Computed values

| formula | space group | functional | stiffness matrix element C44 [GPa] | Poisson's ratio (Voigt–Reuss–Hill average) | polycrystalline P-wave velocity [km s⁻¹] | polycrystalline shear wave velocity [km s⁻¹] | ΘD (elastic) [K] |
|---|---|---|---|---|---|---|---|
| HfIn2Sn | I-4m2 | PET-OMat-S (machine-learned potential) | 18.80 | 0.360 | 3.311 | 1.551 | 182.5 |